Simulation summary

* c-Si, Pd<sub>Si</sub> center, charge -1, spin 1/2, about C1 symmetry, nucleus: Si with 4 Si at 2.34 to 2.36 Å, 3.85 Å from the atom with the most spin: DD-PBE0 on HSE06 geometries (remark: not the lowest state that a search found; the ground state is unsure) net spin on the atom (in its Voronoi cell) 0.040 electrons
* 4H-SiC [P6<sub>3</sub>mc, No. 186], N<sub>i</sub>-N<sub>i</sub> associate, 4H polytype, charge -1, spin 1/2, about C1 symmetry, nucleus: Si with 4 C at 1.84 to 1.89 Å, 2.52 Å from the atom with the most spin: r2SCAN on HSE06 geometries (remark: this charge is never the stable one) net spin on the atom (in its Voronoi cell) 0.043 electrons
* α-quartz SiO<sub>2</sub>, Sn<sub>Si</sub>-O<sub>i</sub> associate, charge +1, spin 1/2, about C1 symmetry, nucleus: Si with 4 O at 1.61 to 1.62 Å, 3.67 Å from the atom with the most spin: DD-PBE0 on HSE06 geometries net spin on the atom (in its Voronoi cell) 0.000 electrons
* β-Si<sub>3</sub>N<sub>4</sub>, Pt<sub>i</sub> center, charge +1, spin 1/2, about Ci symmetry, nucleus: Si with 4 N at 1.71 to 1.77 Å, 2.8 Å from the atom with the most spin, mean of 2 alike: PBEsol on HSE06 geometries net spin on the atom (in its Voronoi cell) 0.000 electrons
* monoclinic HfO<sub>2</sub> [P2<sub>1</sub>/c, No. 14], F<sub>O</sub>-H<sub>i</sub> associate, charge -1, spin 1/2, on the O site with 3 Hf at a mean 2.08 Å, about C1 symmetry, nucleus: Hf with 7 O at 2.05 to 2.26 Å, 3.41 Å from the atom with the most spin: DD-PBE0 on HSE06 geometries (remark: this charge is never the stable one) net spin on the atom (in its Voronoi cell) 0.015 electrons
* monoclinic InGaZnO<sub>4</sub> [P2/m, No. 10], F<sub>O</sub>-Li<sub>Zn</sub> associate, Ga and Zn ordered in rows, charge +2, spin 1, on the O site with 3 In and 1 Zn at a mean 2.12 Å, about C1 symmetry, nucleus: F with 1 Li at 2.04 Å and 3 In at 2.29 to 2.33 Å, part of the defect, 2.79 Å from the atom with the most spin: r2SCAN on HSE06 geometries net spin on the atom (in its Voronoi cell) 0.006 electrons
* diamond-cubic Ge [Fd-3m], vacancy of Ge, at the measured lattice, charge -2, spin 1, about C3v symmetry, nucleus: Ge with 4 Ge at 2.45 to 2.46 Å, 4.27 Å from the atom with the most spin, mean of 3 alike: HSE06 (remark: the ground state is unsure; probably depends on the cell's size; sensitive to the k-mesh) net spin on the atom (in its Voronoi cell) 0.023 electrons, net s spin on the atom (in its PAW sphere) 0.002 electrons, net p spin on the atom (in its PAW sphere) 0.013 electrons
* zinc-blende SiGe [F-43m], C on Si's site next to a vacancy of Si, an ordered alloy, charge -1, spin 1/2, about Cs symmetry, nucleus: Si with 4 Ge at 2.40 to 2.45 Å, 4.33 Å from the atom with the most spin, mean of 2 alike: r2SCAN on HSE06 geometries (remark: the ground state is unsure; may be spin-contaminated) net spin on the atom (in its Voronoi cell) 0.036 electrons
* zincblende InP [F-43m, No. 216], In<sub>i</sub> center, charge +2, spin 1/2, about Td symmetry, nucleus: P with 4 In at 2.54 to 2.57 Å, 6.46 Å from the atom with the most spin, mean of 12 alike: HSE06 net spin on the atom (in its Voronoi cell) 0.012 electrons, net s spin on the atom (in its PAW sphere) 0.001 electrons, net p spin on the atom (in its PAW sphere) 0.005 electrons